Calculated properties

stibnite-type BiSbSe$_3$, Te substituting for Sb by r²SCAN+rVV10 with HSE06 band edges -> emission width at 300 K (hole capture at charge -1) 0.30 eV
monoclinic C$_{10}$H$_{14}$Cu$_2$I$_2$N$_4$Se$_2$ in P2$_1$/c, H vacancy defect, Wyckoff position 4e at (0.42, 0.17, 0.08) by DD-RSH-CAM -> transition level above valence band (0/-1) 3.13 eV, transition level below conduction band (0/-1) 1.81 eV
10H-ZnS, H interstitial, Δμ at the growth limit of lowest defect ΔH$_f$ by r²SCAN with HSE06 band edges -> formation energy with Fermi level in mid gap 2.09 eV
(NH4)2PaF7 in P21/c, (100) surface, ending in half a plane of H2F2 over H by r²SCAN+rVV10 -> surface energy 0.38 J/m2
(1 1 0) tetragonal Hf$_4$NbC$_4$ surface in I4/m, HfC termination above C by r2SCAN -> work function 3.47 eV
Sr2NiTeO6 in Fm-3m, (100) surface, ending in half a plane of Sr2O2 over NiTeO4, Sr2O2 and NiTeO4 by r²SCAN+U -> outer atoms move out from slab middle (O) 0.06 Å, outer atoms move out from slab middle (Sr) -0.34 Å
MgTeSe (88.9% Se) in F$\bar{4}$3m, disordered solid solution by r²SCAN+rVV10 -> mean nearest neighbour distances (Mg–Te) 2.75 Å, mean nearest neighbour distances (Mg–Se) 2.57 Å
MgCd3Te4 in Amm2, Te vacancy, site 2b at 0.5 0 0.62 by DD-RSH-CAM (remark: further charges may be stable) -> transition level above valence band (+2/0) 1.27 eV, transition level below conduction band (+2/0) 1.11 eV